compound  space group  theory  states at the Fermi level [per eV per atom]
C3 Ge3 Sc4 W2  C2/c  r²SCAN  0.29
ordered Hf$_{0.25}$Zr$_{0.75}$Ru  Pmmm  r²SCAN  0.22
intermetallic Os$_{3}$Sn$_{7}$  Im$\bar{3}$m  r²SCAN  0.56
intermetallic Sr$_{3}$Zn$_{4}$  Cmcm  r²SCAN  0.69
magnesium palladium phosphide (Mg$_{2}$Pd$_{21}$P$_{6}$)  Fm$\bar{3}$m  r²SCAN  0.28
lead selenide (PbSe$_{3}$)  Pnma  r2SCAN+rVV10  0.013
CaMgBi2  I4/mmm  r2SCAN+rVV10  0.23
intermetallic BaCaInGa  F$\bar{4}$3m  r²SCAN  0.43
intermetallic La$_{2}$CoCu  P2$_{1}$/m  r²SCAN  0.68
Heusler ErAu$_{2}$In  -  r²SCAN  0.38
cerium iridium silicide (CeIr$_{3}$Si$_{2}$)  P6/mmm  r²SCAN  0.62
magnesium nickel silicide (MgNi$_{2}$Si)  P6$_{3}$/mmc  r²SCAN  0.54